Simulation summary

Crystal; Space group; Case; Theory; Remark; Result
rutile (O2Ti); -; substitutional Co impurity at the Ti site (Co_Ti), N↑ − N↓ equivalent to 4 μB at q = -1 and 3 μB at q = -2; r2SCAN; "the spin is unsure; a lower electronic state was found; depends on the cell's size; the host also self-traps holes; such barriers missed their lab check, and real ones can be far lower"; Marcus capture barrier (hole capture at charge -2) 0.03 eV
bare AlN(10-10) surface; -; "C atom (bonded to 2 F and 2 C; one of 4 alike) of intact adsorbed octafluorocyclobutane, 1.08 nm⁻² coverage"; r²SCAN ΔSCF on r²SCAN+rVV10 geometries; not checked against measurements; initial-state part of the C 1s shift (relative to C bonded to 2 F and 2 C in gaseous C4F8) 0.63 eV
BN; F-43m; N-on-B antisite defect (N_B), charge +1, spin 1/2, about C3v symmetry, nucleus: B with 4 N at 1.51 to 1.57 Å, 1.51 Å from the atom with the most spin, mean of 3 alike; PBEsol on HSE06 geometries; the sign means little, as η is near 1; quadrupole coupling eQVzz/h of ¹¹B -0.34 MHz
hydroxyl-terminated α-Al2O3(0001) (15.3 μ-OH/nm²); -; "band of the bend of OH bonded to two Al (the lower in wavenumber of 2 such; 2 modes per cell) at the reacting site before the step O-H* + Ru(EtCp)2 → O-Ru(EtCp)* + EtCpH, 1.4 nm² supercell"; PBEsol; "such values missed their lab check in r2SCAN+rVV10; less sure, as it couples to atoms that were held"; harmonic wavenumber (intensity-weighted mean) 761 cm-1
diffusion of the pair of substitutional Sb and a vacancy on Si sites along the Σ3 (111)[1-10] symmetric tilt grain boundary in fluorite NiSi2; -; -; PBEsol; not checked against measurements; "migration barrier (along [1-10]) 2.11 eV; migration barrier (along [11-2]) 2.11 eV; migration barrier in the easiest direction minus the bulk's 0.68 eV; migration barrier in the easiest direction minus the bulk's, plus the segregation energy 0.28 eV"
cristobalite-like GeSe2; I-42d; substitutional I impurity at the Se site (I_Se), growth conditions chosen to minimise the dopant's formation energy, chemical potentials of -1.06 eV (I) and -0.42 eV (Se) referenced to the elements; r²SCAN+rVV10 with HSE06 band edges; not checked against measurements; "formation energy with Fermi level at valence band top (charge +1) 0.46 eV; formation energy with Fermi level at valence band top (charge 0) 1.95 eV; formation energy with Fermi level at valence band top (charge -1) 3.25 eV; formation energy with Fermi level at valence band top (charge -2) 5.75 eV; formation energy with Fermi level at valence band top (charge -3) 8.00 eV; formation energy with Fermi level in mid gap 1.65 eV"
antipolar orthorhombic (Pbca) HfO2 with La on 3.12% of the cation sites and P on 3.12% of the cation sites; -; stress-free, one quasi-random Hf30LaPO64 cell; HSE06 on r²SCAN+rVV10 geometries; not checked against measurements; "highest filled level relative to the polar Pca21 phase's (aligned at the anions) 0.08 eV; lowest empty level relative to the polar Pca21 phase's (aligned at the anions) -0.13 eV"
diamond (C); -; Ge–N defect pair (Ge_C–N_C), charge 0, spin 1/2, about Cs symmetry, nucleus: Ge with 1 N at 1.73 Å and 3 C at 1.77 to 1.79 Å, part of the defect, 2.69 Å from the atom with the most spin; r²SCAN on HSE06 geometries; the isotropic part lacks core polarization; "isotropic ⁷³Ge hyperfine coupling a 0.34 MHz; axial ⁷³Ge hyperfine coupling b (A∥ = a + 2b) 0.27 MHz"
bare β-Si3N4(10-10); -; "surface N atom (bonded to 3 Si; 2.0 Å below the adsorbate-free surface's top heavy atom; one of 3 alike) beside intact adsorbed HNMe2, coverage 0.76 per nm²"; HSE06 ΔSCF on r²SCAN+rVV10 geometries; "its lab check passed, but had no case like this; a bond of the surface opens"; "core-level N 1s binding energy (from the vacuum level of the adsorbate-free surface, calibrated to one measured line) 403.31 eV; core-level N 1s binding-energy shift (relative to the substrate's own line) -0.28 eV"
reaction CH2CH(CH)O* + O* → CHCH(CH)O* + OH* on the Ir(100) surface; -; -; r²SCAN+rVV10//rev-vdW-DF2; not checked against measurements; reaction energy (each species adsorbed separately) -0.08 eV
adsorbate-free (10-10) surface of wurtzite-type ZnO; -; reaction Zr(NMe2)4 → Zr(NMe2)3* + NMe2* (dissociative adsorption), surface cell area 1.34 nm²; RPBE//r²SCAN+rVV10; "r2SCAN+rVV10 missed its lab check on barriers; a higher saddle may lie on the way; crowded by its periodic images; the saddle covers only a later part of the step; the saddle covers only part of the step"; reverse barrier 0.17 eV
Si2H6 adsorbed on Mo(110) precovered with 2.3 (Cp) per nm²; -; 1.75 nm² cell; rev-vdW-DF2; "this method missed its lab check on clean surfaces; an adsorbed state may be short-lived; it may split as it lands"; adsorption energy (negative if bound) -0.40 eV
slab of Si(110) whose top-layer atoms are each capped with one F; -; etch step (*Si)(*SiF)2SiF + F2(g) → (*Si)(*SiF)SiF2 + *SiF2 (F2 breaking the Si-Si chain bond), 1.25 nm² supercell; rev-vdW-DF2//r²SCAN+rVV10; "r2SCAN+rVV10 missed its lab check on barriers; a lower path may exist; for an etchant aimed at that atom, though a free one may go elsewhere; the molecule's second half may instead land elsewhere or escape"; reverse barrier 6.46 eV
clean Rh(111) surface; -; "gain peak (mostly the antisymmetric C-H stretch of CH3 bonded to Si; the higher in wavenumber of 2 such) in the infrared difference spectrum (after less before, reacting groups only, field normal to the surface, 20 cm-1 line width) of the step SiMe3(NMe2) → SiMe3* + NMe2*, 1.0 nm² supercell"; r²SCAN+rVV10; "not checked against measurements; the product may have lower forms"; infrared intensity gained (per cell, as that of one line of the same height) 17 km/mol
tetragonal P42/nmc phase of HfO2 with La (3.12% of cation sites) and Y (3.12% of cation sites), charge-balanced by vacancies on 1.56% of the O sublattice; -; zero stress, one Hf30LaYO63 special quasirandom structure (SQS); r²SCAN+rVV10; "this method missed its lab check; the tetragonal cell is distorted, and is tetragonal only on average"; "mean static permittivity (at fixed strain) 29.0; lowest principal static permittivity (at fixed strain) 21.5; middle principal static permittivity (at fixed strain) 31.6; highest principal static permittivity (at fixed strain) 33.8"
amorphous In-Zn oxide (In:Zn = 1:5); -; "Zn atom (bonded to 4 O; 2.87 Å from the defect) at interstitial H (charge -1; as H on metal; nearest metals In at 1.8 Å, Zn at 1.8 Å, Zn at 2.8 Å, Zn at 2.9 Å and Zn at 3.0 Å)"; LAK on r²SCAN geometries; "such values missed their lab check; a learned potential made the glass; usually not the lowest form at this charge; the sign means little, as η is near 1"; quadrupole coupling C_Q of ⁶⁷Zn 16.0 MHz
reaction cyclo[C(C)CHCHCHCH]* → CHCHC(C)CHCH* on Si-terminated HfSi(210) (axes b < c < a); -; -; rev-vdW-DF2; not checked against measurements; reaction energy (each species adsorbed separately) 0.50 eV
a-GaZnO (Ga:Zn = 5:1); -; "Ga atom (bonded to 5 O; 3.70 Å from the defect) at an O vacancy holding two H (charge 0; as two H on metals; the missing O was bonded to 3 Ga; nearest metals Ga at 1.7 Å, Ga at 1.9 Å, Ga at 2.1 Å, Zn at 2.9 Å and Ga at 3.0 Å)"; LAK on r²SCAN geometries; "such values missed their lab check; a learned potential made the glass"; quadrupole coupling C_Q of ⁷¹Ga -16.3 MHz
Cl on O's site in amorphous In-Ga oxide (In:Ga = 3:1); -; mean over sites; HSE06 (relaxed in HSE06); "a learned potential made the glass; not checked against measurements; a lower hop is often missed; one hop doesn't show how mobile it is"; lowest single-hop barrier (charge +1, Cl moves to another place) 1.29 eV
WO3 (amorphous); -; reaction W-O + H2S → W-SH + H-O of one molecule with one W-O bond, at one 1.7 Å bond picked for a low product, with the attacked W bonded to 4 O, and the leaving O to 1 W; r²SCAN on r²SCAN+rVV10 geometries; "barely checked against measurements; a learned potential made the glass; other bonds change too; its cells are open ones, with large voids; probably about 0.2 eV too low, to judge by coupled cluster on molecules; the search is unsure in glasses with a metal; the attacked bond doesn't fully break"; activation barrier (from the molecule's lowest state beside the bond) 0.74 eV
non-crystalline SiO2 with 4.1 F atoms per square nanometre; -; ligand transfer F* + Si(CH3)3(NMe2) → NMe2* + SiF(CH3)3, which hands NMe2 to a top Si atom (originally bonded to 3 O and 1 F), surface unit cell of 1.45 nm²; r²SCAN+rVV10; "this method missed its lab check on barriers; a higher saddle may lie on the way; one patch of a glass that a learned potential made; the surface is metastable, as it has a lower form"; "activation barrier (from the adsorbed state) 1.08 eV; transition-state energy (relative to the separated reactants) 0.53 eV; reverse barrier (from the adsorbed products) 1.09 eV; overall barrier (largest rise from any state to a later one, desorption included) 1.08 eV"
hydroxyl-terminated monoclinic HfO2(-111) with 2.3 terminal and 2.3 bridged OH per nm²; -; "band of the rock of CH3 bonded to C (mixed with the twist of CH2 bonded to C and Zn; the lower in wavenumber of 2 such; 2 modes per cell) at the reacting site after the step O-H* + ZnEt2 → O-ZnEt* + C2H6, 1.3 nm² supercell"; rev-vdW-DF2; "not checked against measurements; the product may have lower forms"; infrared intensity (per cell, field normal to the surface) 1.2 km/mol
zinc blende CdTe; -; Cl–P defect pair (Cl_Te–P_Te), charge 0, atom: Cd with 1 P at 2.47 Å and 2 Te at 2.83 Å, 2.5 Å from the defect; PBEsol ΔSCF on r²SCAN geometries; such values missed their lab check, which had only other elements; core-level Cd 3d binding-energy shift (relative to the perfect crystal) 0.06 eV
gaseous SiH2(tBu); -; name: (tert-butyl)dihydridosilicon; G0W0@ωB97X-D3(BJ)//ωB97X-D3(BJ); not checked against measurements; "binding energy of occupied level 13 (counted from the highest, with levels of like energy grouped) 18.7 eV; binding energy of occupied level 14 (counted from the highest, with levels of like energy grouped) 18.9 eV; binding energy of occupied level 15 (counted from the highest, with levels of like energy grouped) 22.4 eV; binding energy of occupied level 16 (counted from the highest, with levels of like energy grouped) 25.5 eV"
beta-Ga2O3; C2/m; Be–Mg defect pair (Be_Ga–Mg_Ga), charge -1, spin 1/2, on the Ga site with 4 O at a mean 1.84 Å and the Ga site with 6 O at a mean 2.00 Å, about C1 symmetry, nucleus: Be with 4 O at 1.63 to 1.73 Å, part of the defect, 1.73 Å from the atom with the most spin; HSE06; -; "principal ⁹Be hyperfine value (smallest in size) 0.93 MHz; principal ⁹Be hyperfine value (middle in size) 4.51 MHz; principal ⁹Be hyperfine value (largest in size) 5.06 MHz"
As2Se3; C2/m; substitutional Bi impurity at the Se site (Bi_Se), 4i site, CN = 3 (As), d_avg = 2.58 Å, optimal growth limit for incorporation, with μ_Bi − μ_Bi(elemental) = -0.79 eV and μ_Se − μ_Se(elemental) = -0.2 eV; r²SCAN+rVV10 with HSE06 band edges; not checked against measurements; "formation energy with Fermi level at valence band top (charge +3) 0.89 eV; formation energy with Fermi level at valence band top (charge +2) 1.17 eV; formation energy with Fermi level at valence band top (charge +1) 1.25 eV; formation energy with Fermi level at valence band top (charge 0) 1.93 eV; formation energy with Fermi level at valence band top (charge -1) 2.06 eV; formation energy with Fermi level in mid gap 1.53 eV"
hydroxyl-covered MgO(111) bearing 13.1 bridge-bonded OH per nm²; -; "Cl atom (bonded to Si; accepting 2 H bonds from O; Cl-Si 2.25 Å) of intact adsorbed SiH2Cl2, 1.09 nm⁻² coverage"; HSE06 ΔSCF on r²SCAN+rVV10 geometries; "not checked against measurements; at best metastable, as a reacted form is lower; a bond of the surface opens"; core-level Cl 2p3/2 binding-energy shift (relative to Cl bonded to Si in gaseous SiH2Cl2) -4.95 eV
amorphous In-Ga-Zn-O (In:Ga:Zn = 1:4:1); -; "O atom (bonded to 3 Ga; 3.27 Å from the defect) at interstitial H (charge -1; as a hydroxyl; nearest metals Ga at 2.4 Å, Ga at 2.4 Å, Ga at 2.5 Å, In at 2.6 Å and Ga at 2.8 Å)"; r2SCAN; "such values missed their lab check; a learned potential made the glass; metals trap two of the electrons, and in HSE06 such forms are almost never as stable as charge +1; includes a lasting rearrangement of the glass"; "quadrupole coupling C_Q of ¹⁷O 6.43 MHz; field-gradient asymmetry η 0.22"
polar orthorhombic (Pca21) Hf0.5Zr0.5O2; -; (011) film at +3% biaxial strain, one quasi-random Hf16Zr16O64 cell, lowest unconstrained path found for polarization reversal in 32 formula units; HSE06 on r²SCAN+rVV10 geometries; -; calculated band gap (at the transition state) 5.56 eV
interstitial H near the interface of SiO2 on Ge(001); -; 1.0 Å into the amorphous SiO2 from interface 2, bonded to 1 O at charge +1, bonded to 1 Ge at charge -1; HSE06; "one site in one model; its rebonding leaves an atom further out short of a bond; the H stays a proton, with its electrons on the stack's own atoms; its depth differs with its charge; this method missed its lab check"; effective correlation energy U (charge 0) -0.51 eV
AlP; F-43m; pure shear stress on the (111) plane in the [1-10] direction; PBEsol; -; "true shear stress (at 21% shear strain) 5.97 GPa; true shear stress (at 24.5% shear strain) 6.39 GPa; true shear stress (at 28% shear strain) 6.55 GPa; true shear stress (at 31.5% shear strain) 6.48 GPa; true shear stress (at 35% shear strain) 6.15 GPa"
2H-MoS2; P63/mmc; N on S's site next to P on S's site, 2H polytype, at the measured lattice, charge 0, C3v symmetry, local vibrational mode: the highest of 2, 2-fold degenerate; RPBE; the structure may be metastable in r2SCAN; harmonic wavenumber 642 cm-1